Calculated properties

crystal  space group  system  theory  remark  result
gaseous Zn(iPr)  -  name: isopropylzinc  ωB97X-D3(BJ)  -  Zn Hirshfeld charge 0.18 e; Hirshfeld charge on the isopropyl group -0.18 e; integrated spin density on the Zn atom (Hirshfeld partitioning) 0.67; Hirshfeld spin population on the isopropyl ligand 0.34
the second transition state in the aqueous cleavage of the Si-C bond of Si(OSiH3)3-CH3 (a cluster model of a low-k organosilicate) by F⁻  -  3 further explicit waters, etchant at 1 mol/L, associative path; at this point: Si-O forms, Si-C breaks and H transfer  ωB97M-V/SMD//B3LYP-D4  -  Wiberg bond index (WBI) for the Si-C bond to the departing group 0.35; net atomic charge of the silicon centre from intrinsic atomic orbitals 1.82 e; IAO charge on the leaving C -0.91 e; Si-O WBO (bond being formed) 0.40
the gas-phase dissociative electron attachment e⁻ + Cu(CO) → Cu⁻ + CO  -  -  B2GP-PLYP-D3(BJ)//ωB97X-D3(BJ)  not checked against measurements  thermodynamic threshold (T = 0 K) -0.61 eV
reaction Mo(N(CH3)2)4(g) + Si2H6(g) → MoSi2(s) + 4 CH3NCH2(g) + 5 H2(g)  -  -  r²SCAN+rVV10//rev-vdW-DF2  this method missed its lab check, putting depositions too far uphill  electronic energy of reaction 1.76 eV; ΔG at 200 °C with each gas at 1 bar -3.37 eV; ΔG at 300 °C with each gas at 1 bar -4.27 eV; ΔG at 400 °C with each gas at 1 bar -5.19 eV
an adlayer of SiH on Si-terminated ZrSi2(021) (axes c < a < b)  -  0.92 nm² cell  rev-vdW-DF2  not checked against measurements; the surface itself rearranges  average formation energy per adsorbate with respect to SiH4 and H2 gases, 13.1 adsorbates/nm² -0.27 eV; average formation energy per adsorbate with respect to SiH4 and H2 gases, 14.2 adsorbates/nm² -0.15 eV
gaseous SiO  -  name: silicon monoxide  ωB97M-V//ωB97X-D3(BJ)  -  proportion of O 2p character in the vertically ionised molecular orbital 50 %; proportion of Si 3s character in the vertically ionised molecular orbital 29 %; proportion of Si 3p character in the vertically ionised molecular orbital 16 %; RMS radius of the orbital vacated by vertical ionization 1.5 angstrom
bare Cu(111)  -  reaction acetone → C3H5O* + H* (by C-H scission), 0.88 nm² cell  optB88-vdW//r²SCAN+rVV10  r2SCAN+rVV10 missed its lab check on barriers  barrier height measured from the adsorbed state 1.07 eV; transition-state energy relative to the separated reactants 0.57 eV
the gas-phase dissociative ionization e⁻ + AlH2(NiPr2) → AlH(NiPr2) + H⁺ + 2 e⁻  -  -  ωB97M-V//ωB97X-D3(BJ)  not checked against measurements  thermodynamic threshold (T = 0 K) 17.18 eV
an isolated pair of neutral Mg and Hg atoms  -  lowest electronic state found, the interaction energy over the bare nuclei's repulsion  scalar-relativistic r²SCAN  not checked against measurements  screening function χ at an internuclear separation of 2 Å 0.000406; screening function χ at an internuclear separation of 2.2 Å 0.000208; screening function χ at an internuclear separation of 2.4 Å 9.56e-05; screening function χ at an internuclear separation of 2.6 Å 3.36e-05; screening function χ at an internuclear separation of 2.8 Å 8.56e-07; screening function χ at an internuclear separation of 3 Å -1.51e-05
gas-phase reaction TaCl4(OiPr) → TaCl4(OH) + propene  -  -  ωB97M-V//PBE0-D3(BJ)  not checked against measurements  reaction enthalpy at 298 K 90.1 kJ/mol; Gibbs free energy of reaction at 298 K and 1 bar 37 kJ/mol; Gibbs free energy of reaction at 500 K and 1 bar -1 kJ/mol; Gibbs free energy of reaction at 700 K and 1 bar -40 kJ/mol
gaseous SnPhCl3⁺  -  doublet, cation of: trichloro(phenyl)tin  ωB97X-D3(BJ)  -  distance between the central Sn atom and a coordinating C atom 2.140 angstrom; distance between the central Sn atom and a coordinating Cl atom 2.271 angstrom; θ_min(C–Sn–Cl) 106 deg; largest ∠C–Sn–Cl 108 deg; smallest Cl–Sn–Cl valence angle 110 deg; maximum bond angle θ(Cl-Sn-Cl) 114 deg
WSi2  I4/mmm  C11b structure, (013)[100] shear, all other stress components relaxed  DFT-PBEsol  not checked against measurements  critical engineering shear strain at the stress peak 19.6 %